DFT results

monoclinic HfO2 [P21/c], interstitial C, net spin 0 μB at charge +4 and 1 μB at charge +3, in a metastable form at charge +4; r2SCAN (remark: one charge is never the lowest (negative U)); mass-weighted displacement ΔQ between the charge states (+4/+3) 3.23 amu^½ Å; largest displacement of an atom between the charge states (+4/+3) 0.40 Å